Compound  Symmetry  System  Functional  Remark  Result
CaCoMnGe2  I-4m2, no. 119  +1.5% (001) biaxial strain, out-of-plane dimension fixed  PET-OMat-S (machine-learned potential)  -  lowest optical phonon frequency at Γ (imaginary shown as negative) 102.8 1/cm
SrCuBiF  P4/nmm, no. 129  -  HSE06  -  volume 22.0 A^3/atom
AgTaCu2  P-6m2, no. 187  -  HSE06  -  lowest optical phonon frequency at Γ (imaginary shown as negative) 50.50 1/cm
AlCoRuNi  Pmmm  -  HSE06  doubtful  ΔEf -0.51 eV per atom
In4Ga2P3Bi3  Pmm2, no. 25  -  PET-MAD-S 1.6 (machine-learned potential)  -  ΔEf -0.16 eV per atom
NaLi2AcP2  P-3m1, no. 164  -  HSE06  -  theoretical energy gap 1.46 eV
ScInN2  R3m  -  LDA  -  electron effective mass m* 0.19 m0
CuAuSn  I4/mmm, no. 139  +4.5% uniaxial deformation along [110]  optB88-vdW  -  DOS within ~0.2 eV of EF 0.336 states/eV per atom; uniaxial stress (tension positive) 2.104 GPa
YScGe2  Amm2  -  MACE-MPA-0 (machine-learned potential)  -  compression modulus 81 GPa
Na3LiSr2Se4  Cm  -  RS-DDH  -  theoretical energy gap 4.09 eV
Pt4Ge4Te3S  R3  -  PET-MAD-S 1.6 (machine-learned potential)  -  compression modulus 121 GPa
Y2PdAg  P4/mmm, no. 123  -2% isotropic strain within the (110) plane  GGA-PBEsol  -  theoretical energy gap 0.00 eV
Sr2Pt2InSi  P4mm, no. 99  -  PET-OMat-S (machine-learned potential)  -  volume 26.5 A^3/atom
ZrCo2BSi  I4mm, no. 107  -  r²SCAN  -  electron-phonon resistivity at 300 K 18.1 μΩ·cm
Cd2Sn2S3Se  Cm  on the lattice of Sn2Pb2S3Se  SevenNet-l3i5 (machine-learned potential)  without LO-TO splitting  highest-frequency Γ mode without LO–TO splitting 260 1/cm
AgNi2Cu3  P6/mmm, no. 191  -  PET-OMat-S (machine-learned potential)  -  stiffness matrix element C44 48.28 GPa; Poisson's ratio (Voigt–Reuss–Hill average) 0.311; polycrystalline longitudinal elastic wave velocity vl 4.933 km/s; shear sound speed (polycrystalline) 2.586 km/s; elastic Debye temperature θD 363.7 K
Sn2CuIn  P4/mmm  -  LDA  doubtful  mean Fermi speed 10.77 10⁵ m/s
Cu2InGaSe4  I-4, no. 82  +2% uniaxial deformation along [110]  r²SCAN  -  theoretical energy gap 0.27 eV
Ca2Pd2Cu  Immm, no. 71  -  r²SCAN  -  volume 20.5 A^3/atom
MgRuIrGa  F-43m  -  GGA-PBEsol  -  ΔEf -0.23 eV per atom
V5Fe2Ru  Cmmm  -  PET-OMat-S (machine-learned potential)  -  shear sound speed (polycrystalline) 3.458 km/s; elastic Debye temperature θD 493.9 K
K2PtSe2  Immm, no. 71  [100]–[010] shear strain: +0.75%  r²SCAN  -  theoretical minimum direct energy gap 1.824 eV
Pb2SeTe  R-3m, no. 166  -1.5% isotropic strain within the (0001) plane  r²SCAN  -  lowest optical phonon frequency at Γ (imaginary shown as negative) 18.43 1/cm
V4NbB4  I4/m, no. 87  -  r²SCAN+SOC  -  volume 11.1 A^3/atom